Q: What does PW6B95-D3(BJ)//ωB97X-D3(BJ) give for the reactant adduct in the vapor-phase ligand-exchange step Rh(CH₂CHCH₂)(CO)₂ + Ga(CH₃)₃ → Rh(CH₃)(CO)₂ + Ga(CH₂CHCH₂)(CH₃)₂ (spin multiplicity 1) (remark: not checked against measurements)?
A: The enthalpy at 298 K relative to the separated reactants is -45.4 kJ/mol.

Task: estimate the optB88-vdW//rev-vdW-DF2 result for AlHCl₂* → AlHCl* + Cl* on η2-CuAl(001) (Al/Cu-terminated, axis convention b < c < a) (remark: this method puts whole depositions too far uphill).
Answer: reaction energy (each species adsorbed separately) 0.04 eV